Crystal; Case; Method; Remark; Result
Zn-on-Si substitutional defect near the amorphous SiO2/amorphous InGaZnO4 heterointerface; 1.0 Å deep in the a-SiO2 layer measured from interface 1, bonded to 4 O; HSE06; "one site in one model; shallow levels aren't counted; includes a wider rearrangement of the stack"; "energetically favored charge state with the Fermi level at the top of the valence band of amorphous InGaZnO4 2 e; q(EF = E_CBM), a-InGaZnO4 -2 e"
an O vacancy with added N near the interface of amorphous Al2O3 on amorphous InGaZnO4; 0.7 Å into the amorphous InGaZnO4 from interface 2; HSE06; "one site in one model; shallow levels aren't counted; the passivant doesn't stay bonded at the defect; includes a wider rearrangement of the stack; a more oxidized form may be more stable; its depth differs with its charge"; energetically favored charge state with the Fermi level at the top of the valence band of amorphous InGaZnO4 5 e